Crystal	Symmetry	System	Functional	Workfunction [eV]
Tb2PtZn	P21/m	(20-1) slab	r2SCAN	3.2
PuNi3-type YIr3	-	(01-12) slab	r2SCAN	4.4
Sc2HfN3	Immm	(010) slab	r2SCAN	2.0
Li2MgAl5	I4/mmm	(100) slab	r2SCAN	4.0
Sc3As2Se	Immm	(010) slab	PBEsol	3.5
Nb2N3	Pnma	(013) slab	r2SCAN	4.4
Mn2Pt5Ga	Cmmm	(110) slab	r2SCAN	4.7
YNi2Ga	P63/mmc	(11-24) surface, no spin	r2SCAN+rVV10	3.8
Fe4CoAl2	R-3m	(10-11) slab	r2SCAN	4.0
TbPt2Cu3	P6/mmm	(11-21) surface	r2SCAN	4.2
PrIrI	P-3m1	(0001) slab	r2SCAN+rVV10	4.8
Ti3NbAl2	P-3m1	(0001) slab	r2SCAN	3.5